r²SCAN+U run on CeCrTiO6 (P4_2nm) finished: effective density of valence states at 300 K = 2.6e+20 per cm³, distance to the next valence band of its spin = 0.00 eV, distance to the valence top of the other spin = 0.17 eV
DFT (r2SCAN) run on YRuF6 (R-3) finished: effective density of valence states at 300 K = 1.3e+21 per cm³, distance to the next valence band of its spin = 0.00 eV, distance to the valence top of the other spin = 0.43 eV
r²SCAN+rVV10 run on C12H12CuN2O6S (C2/c) finished: effective density of valence states at 300 K = 9.7e+20 per cm³, distance to the next valence band of its spin = 0.00 eV, distance to the valence top of the other spin = 0.08 eV
r²SCAN+U run on Ca2NiNb2O8 (C2/c) finished: effective density of valence states at 300 K = 2e+20 per cm³, distance to the next valence band of its spin = 0.00 eV, distance to the valence top of the other spin = 0.27 eV
DFT (r2SCAN) run on Eu2(CN2)Br2 (C2/m) finished: effective density of valence states at 300 K = 7.3e+20 per cm³, distance to the next valence band of its spin = 0.00 eV
DFT (r2SCAN) run on EuBiW2O9 (Pnma) finished: effective density of valence states at 300 K = 4.4e+20 per cm³, distance to the next valence band of its spin = 0.00 eV, distance to the valence top of the other spin = 0.01 eV
r²SCAN+U run on NiMn2Fe3(PO4)6 (P1) finished: effective density of valence states at 300 K = 2.3e+20 per cm³, distance to the next valence band of its spin = 0.06 eV, distance to the valence top of the other spin = 0.18 eV
DFT (r2SCAN) run on Cs2CuF4 (Cmce) finished: effective density of valence states at 300 K = 8.1e+20 per cm³, distance to the next valence band of its spin = 0.08 eV, distance to the valence top of the other spin = 0.11 eV
r²SCAN+rVV10 run on Sr2CuCl6 (P21/c) finished: effective density of valence states at 300 K = 3.3e+20 per cm³, distance to the next valence band of its spin = 0.00 eV, distance to the valence top of the other spin = 0.17 eV
r²SCAN+U run on Sc2VO5 (Pna2_1) finished: effective density of valence states at 300 K = 7.5e+20 per cm³, distance to the next valence band of its spin = 0.00 eV, distance to the valence top of the other spin = 1.68 eV
DFT (r2SCAN) run on Eu2InSbO7 (Imma) finished: effective density of valence states at 300 K = 1e+20 per cm³, distance to the next valence band of its spin = 0.07 eV, distance to the valence top of the other spin = 0.20 eV
r²SCAN+U run on SrMn(PO4)2 (P-1) finished: effective density of valence states at 300 K = 2.7e+20 per cm³, distance to the next valence band of its spin = 0.13 eV, distance to the valence top of the other spin = 0.05 eV
r²SCAN+rVV10 run on C10H11Br3N4NiO (P-1) finished: effective density of valence states at 300 K = 2.3e+20 per cm³, distance to the next valence band of its spin = 0.00 eV, distance to the valence top of the other spin = 0.40 eV
r²SCAN+U run on BaNiF5 (P2_12_12_1) finished: effective density of valence states at 300 K = 1.3e+20 per cm³, distance to the next valence band of its spin = 0.00 eV, distance to the valence top of the other spin = 0.90 eV
r²SCAN+rVV10 run on CrSiTe3 (R-3) finished: effective density of valence states at 300 K = 5e+19 per cm³, distance to the next valence band of its spin = 0.00 eV, distance to the valence top of the other spin = 0.11 eV
DFT (r2SCAN) run on Sb5(PO4)6 (P1) finished: effective density of valence states at 300 K = 7.4e+20 per cm³, distance to the next valence band of its spin = 0.85 eV, distance to the valence top of the other spin = 0.91 eV
r²SCAN+U+rVV10 run on NaCaTiCl6 (C2/c) finished: effective density of valence states at 300 K = 3.3e+20 per cm³, distance to the next valence band of its spin = 0.00 eV, distance to the valence top of the other spin = 1.60 eV
r²SCAN+U run on MnTi3Sb2(PO4)6 (P1) finished: effective density of valence states at 300 K = 6.7e+20 per cm³, distance to the next valence band of its spin = 0.02 eV, distance to the valence top of the other spin = 1.53 eV
r²SCAN+rVV10 run on K4La3NpTe8 (R-3m) finished: effective density of valence states at 300 K = 4.2e+19 per cm³, distance to the next valence band of its spin = 0.00 eV, distance to the valence top of the other spin = 0.63 eV
DFT (r2SCAN) run on BaCu8Mg2V6O26 (Pm) finished: effective density of valence states at 300 K = 7.6e+19 per cm³, distance to the next valence band of its spin = 0.17 eV, distance to the valence top of the other spin = 0.11 eV
r²SCAN+rVV10 run on K2U3SnS8 (R3m) finished: effective density of valence states at 300 K = 4.6e+20 per cm³, distance to the next valence band of its spin = 0.00 eV, distance to the valence top of the other spin = 1.13 eV
r²SCAN+rVV10 run on C22H20CoN6O10 (P-1) finished: effective density of valence states at 300 K = 6.1e+20 per cm³, distance to the next valence band of its spin = 0.00 eV, distance to the valence top of the other spin = 0.52 eV
DFT (r2SCAN) run on BaPuTiO6 (P-31c) finished: effective density of valence states at 300 K = 9.5e+19 per cm³, distance to the next valence band of its spin = 0.00 eV, distance to the valence top of the other spin = 1.18 eV
r²SCAN+rVV10 run on Na2CuSnSe4 (I-4) finished: effective density of valence states at 300 K = 1.9e+19 per cm³, distance to the next valence band of its spin = 0.59 eV, distance to the valence top of the other spin = 0.40 eV